At the r²SCAN level, Be on Si's site at the Si core of the basal 90° Shockley partial in SiC in P63mc (4H polytype, Burgers vector 1/3⟨1-100⟩, line along ⟨11-20⟩, glide plane (0001), core structure: glide set, with the double-period reconstruction, one defect per 12.3 Å of line) shows a dNN(Be) at the dislocation core, q = 0 of 1.75 Å, a Löwdin atomic charge of Be at the dislocation core (defect charge state 0) of 1.49 e, a distance of the lowest-energy site from the dislocation core centre, charge state 0 of 0.7 Å and an excess Voronoi cell volume in the defect-free core at its preferred segregation site (charge state 0) of 11.0 %.